First-principles data

* gaseous WOCl3, name: trichlorooxotungsten: ωB97M-V//ωB97X-D3(BJ) W 5d share of the orbital emptied by vertical ionization 61 %, Cl 3p share of the orbital emptied by vertical ionization 31 %, root-mean-square radius of the orbital emptied by vertical ionization 1.7 Å
* amorphous SiO₂ bearing 4.1 OH groups per square nanometer, N atom (in a molecule with no bond to the surface; bonded to 2 C and Si; accepting an H bond from O) of intact adsorbed trimethyl(pyrrolidino)silane, coverage 0.69 per nm²: PBEsol ΔSCF on r2SCAN+rVV10 geometries (remark: its lab check passed, but had no case like this; one small patch, and a learned potential made the glass; the surface is metastable, as it has a lower form; at best metastable, as a reacted form is lower) core-level N 1s binding energy (from the vacuum level of the adsorbate-free surface, calibrated to one measured line) 404.37 eV
* electron-impact cracking of RuO₂I gas to RuO₂⁺ + I + 2e⁻: ωB97M-V//ωB97X-D3(BJ) (remark: not checked against measurements; includes a large, rough spin-orbit shift) thermochemical threshold energy at 0 K 11.95 eV
* [SnF₂(H₂O)₄]2+ cation in aqueous media, octahedral, singlet: B3LYP-D4/C-PCM with 12 explicit outer waters mean bond length from Sn to F 1.998 Å, mean bond length from Sn to water 2.087 Å, number of hydrogen bonds donated to the outer waters 8, number of hydrogen bonds accepted from the outer waters 2
* a-InGaZnO₄ obtained at a quenching rate of 270 K ps⁻¹, Ga atom (neighbours O at 1.79, 1.89, 1.94, 2.06 and 2.11 Å; nearest metal Ga at 2.97 Å; 2.51 Å from the defect) at interstitial H (charge +1; as a hydroxyl; nearest metals Ga at 2.5 Å, Ga at 2.6 Å, Ga at 2.7 Å, In at 2.8 Å and Zn at 2.8 Å): LAK on r2SCAN geometries (remark: such values missed their lab check; a learned potential made the glass; the sign means little, as η is near 1) quadrupole coupling C_Q of ⁷¹Ga 16.5 MHz, field-gradient asymmetry η 0.89
* 4H-silicon carbide in P6₃mc, Auᵢ, net spin 1 μB at charge +2 and 0 μB at charge +1, in a metastable form at charge +1: r2SCAN + one-dimensional multiphonon theory with HSE06 coupling (remark: depends on where the coupling is taken; such values missed their lab check badly, and real capture can be far faster) direct multiphonon capture cross-section at 300 K (hole capture at charge +1) 1.6e-17 cm²
* gas-phase EI fragmentation pathway CHClI + e⁻ → CHCl + I⁺ + 2e⁻: CCSD(T)//ωB97X-D3(BJ) (remark: not checked against measurements; a ground state's spin is unsure; spin-contaminated) thermochemical threshold energy at 0 K 12.57 eV
* bare Mo(110), W atom (in F4W; bonded to 4 F, and to Mo of the surface) of the adsorbed product of the step WF5* → WF4* + F* (earlier: WF6 dissociates at its bond to F), coverage 0.89 per nm²: RPBE ΔSCF on r2SCAN+rVV10 geometries (remark: not checked against measurements; the product may have lower forms; less sure for a transition metal in a compound) core-level W 4f7/2 binding-energy shift (relative to W bonded to 6 F in gaseous WF6, after adding the adsorbate-free surface's work function) -7.88 eV